compound & system & functional & remark & thermochemical threshold at 0 K [eV] \\
\hline
neutral loss of CF3 on electron ionization of gaseous SiH2(CF3) (products: SiH2⁺ + CF3 + 2 e⁻) & - & PBE0-D3(BJ)//ωB97X-D3(BJ) & not checked against measurements & 11.62 \\
gas-phase dissociative ionization e⁻ + Se(vinyl)Cl → SeCl⁺ + C2H3 + 2 e⁻ & - & B2GP-PLYP-D3(BJ)//ωB97X-D3(BJ) & not checked against measurements & 12.30 \\
the gas-phase dissociative electron attachment e⁻ + CH3CF2 → CH3CF + F⁻ & parent molecule: 1,1-difluoroethyl radical & PBE0-D3(BJ)//ωB97X-D3(BJ) & not checked against measurements & 1.64 \\
the gas-phase dissociative ionization e⁻ + SbCl2(NMe2) → SbCl(NMe2)⁺ + Cl + 2 e⁻ & - & ωB97M-V//ωB97X-D3(BJ) & not checked against measurements & 10.36 \\
gas-phase dissociative ionization e⁻ + Ti(NMe2)2(OH) → Ti(NMe2)(OH) + NMe2⁺ + 2 e⁻ & - & B2GP-PLYP-D3(BJ)//ωB97X-D3(BJ) & not checked against measurements; a ground state's spin is unsure; the ion is taken intact, though it has a lower isomer & 12.43 \\
gas-phase dissociative ionization e⁻ + Ta(vinyl)Cl4 → TaCl4 + C2H3⁺ + 2 e⁻ & - & r2SCAN-D4//ωB97X-D3(BJ) & not checked against measurements & 11.40 \\
gas-phase dissociative electron attachment e⁻ + thd → (CH3)3CCCHC(O)C(CH3)3 + O⁻ & parent molecule: the neutral radical of the 2,2,6,6-tetramethyl-3,5-heptanedionato ligand & PBE0-D3(BJ)//ωB97X-D3(BJ) & not checked against measurements & 3.95 \\
dissociative attachment of a free electron to HfCl3I (gas phase, products HfCl3⁻ and I) & - & r2SCAN-D4//ωB97X-D3(BJ) & not checked against measurements & 2.60 \\
gas-phase dissociative ionization e⁻ + Ru(allyl)I(CO)3 → Ru(allyl)I(CO)2 + CO⁺ + 2 e⁻ & - & PBE0-D3(BJ)//ωB97X-D3(BJ) & not checked against measurements & 15.48 \\
the gas-phase dissociative ionization e⁻ + AlFCl → AlF + Cl⁺ + 2 e⁻ & - & PBE0-D3(BJ)//ωB97X-D3(BJ) & not checked against measurements & 15.97 \\
gas-phase dissociative electron attachment e⁻ + AlMe2(OPh) → AlMe2 + OPh⁻ & - & r2SCAN-D4//ωB97X-D3(BJ) & not checked against measurements & 1.97 \\
the gas-phase dissociative electron attachment e⁻ + GeBr4 → GeBr3 + Br⁻ & - & B2GP-PLYP-D3(BJ)//ωB97X-D3(BJ) & not checked against measurements & -0.17 \\
electron-attachment-induced cleavage of vapor-phase POCl3 into neutral POCl2 and the atomic chlorine anion & - & PBE0-D3(BJ)//ωB97X-D3(BJ) & not checked against measurements & 0.10 \\
NCO⁻ formation from gaseous SiCl3(NCO) by electron-induced ion-pair dissociation, leaving SiCl3⁺ & - & r2SCAN-D4//ωB97X-D3(BJ) & not checked against measurements & 9.46 \\
the gas-phase dissociative ionization e⁻ + SiH2F2 → SiHF2⁺ + H + 2 e⁻ & - & PBE0-D3(BJ)//ωB97X-D3(BJ) & not checked against measurements & 12.37 \\
gas-phase dissociative ionization e⁻ + Mo(NtBu)Me → Mo(NtBu) + CH3⁺ + 2 e⁻ & - & PBE0-D3(BJ)//ωB97X-D3(BJ) & not checked against measurements; a ground state's spin is unsure & 13.08 \\
the gas-phase dissociative electron attachment e⁻ + HfCp(NH2)3 → HfCp(NH2)2 + NH2⁻ & - & PBE0-D3(BJ)//ωB97X-D3(BJ) & not checked against measurements & 3.69 \\
the gas-phase dissociative electron attachment e⁻ + SbO → Sb + O⁻ & - & ωB97M-V//ωB97X-D3(BJ) & not checked against measurements & 2.63 \\
neutral loss of OH on electron ionization of gaseous AlCl2(OH) (products: AlCl2⁺ + OH + 2 e⁻) & - & PBE0-D3(BJ)//ωB97X-D3(BJ) & not checked against measurements & 13.11 \\
dissociative attachment of a free electron to TaOCl (gas phase, products TaCl⁻ and O) & - & r2SCAN-D4//ωB97X-D3(BJ) & not checked against measurements; a ground state's spin is unsure; lacks the spin-orbit correction & 7.35 \\
neutral loss of AsH3 on electron ionization of gaseous HfF4(AsH3) (products: HfF4⁺ + AsH3 + 2 e⁻) & - & r2SCAN-D4//ωB97X-D3(BJ) & not checked against measurements & 14.02 \\
gas-phase dissociative electron attachment e⁻ + BMe2(OtBu) → BMe2 + OtBu⁻ & - & ωB97M-V//ωB97X-D3(BJ) & not checked against measurements & 4.05 \\
dissociative attachment of a free electron to IrS2 (gas phase, products IrS⁻ and S) & - & ωB97M-V//ωB97X-D3(BJ) & not checked against measurements; spin-contaminated & 1.94 \\
the gas-phase dissociative ionization e⁻ + MoCl3(NEtMe) → MoCl3 + NEtMe⁺ (rearranged) + 2 e⁻ & - & PBE0-D3(BJ)//ωB97X-D3(BJ) & not checked against measurements & 8.11 \\
gas-phase ion-pair formation e⁻ + n-C3F7OCH3 → C2F5⁻ + CH3OCF2⁺ + e⁻ & parent molecule: heptafluoropropyl methyl ether & PBE0-D3(BJ)//ωB97X-D3(BJ) & not checked against measurements & 9.27 \\
gas-phase ion-pair formation e⁻ + SiMe(OMe) → SiMe⁺ + OCH3⁻ + e⁻ & - & PBE0-D3(BJ)//ωB97X-D3(BJ) & not checked against measurements & 10.19 \\
dissociative attachment of a free electron to GeOCl2 (gas phase, products GeCl2⁻ and O) & - & B2GP-PLYP-D3(BJ)//ωB97X-D3(BJ) & not checked against measurements & 1.92 \\
the gas-phase dissociative ionization e⁻ + AlCl2(NC4H8) → AlCl2⁺ + NC4H8 + 2 e⁻ & ligand: pyrrolidino & B2GP-PLYP-D3(BJ)//ωB97X-D3(BJ) & not checked against measurements & 11.80 \\
gas-phase DI channel e⁻ + HfCl2Br → 2e⁻ + HfClBr⁺ + Cl & - & ωB97M-V//ωB97X-D3(BJ) & not checked against measurements & 12.66 \\
gas-phase dissociative electron attachment e⁻ + WO(OMe) → W(OMe) + O⁻ & - & PBE0-D3(BJ)//ωB97X-D3(BJ) & not checked against measurements; a ground state's spin is unsure & 6.39 \\
gas-phase dissociative ionization e⁻ + MgH(vinyl) → Mg(vinyl)⁺ + H + 2 e⁻ & - & ωB97M-V//ωB97X-D3(BJ) & not checked against measurements & 9.68 \\
gas-phase dissociative ionization e⁻ + ZnH(OtBu) → Zn(OtBu) + H⁺ + 2 e⁻ & - & ωB97M-V//ωB97X-D3(BJ) & not checked against measurements & 16.94 \\